First-principles data

ordered PbTe$_{0.5}$Se$_{0.5}$ [P4/mmm] by GGA-PBE -> ΔH$_{mix}$ relative to PbTe (Fm$\bar{3}$m) and PbSe (Fm$\bar{3}$m) 31.10 meV/atom
B2 MgPd, (110) face, t$_{film}$ = 6.8 Å by MACE-MPA-0 (machine-learned potential) -> surface formation energy 1.08 J/m2
ScCu$_2$InO$_4$ [P$\bar{3}$m1], Sn$_{In}$, biaxial ε$_∥$ = -1% on (0001), doping level 1/4 by GGA-PBE (remark: doubtful: it includes the strain energy of another functional's geometry) -> substitution energy E$_{sub}$ 0.56 eV
SiO$_2$ [I$\bar{4}$], Ge$_{Si}$, substituted fraction x = 1/12 by HSE06@PBE -> theoretical widest band gap in the vicinity of the Fermi level 7.145 eV, theoretical energy gap between occupied and unoccupied states 7.145 eV; vs measured: undoped SiO2 (phase not stated): band gap = 9.0 eV (300 K)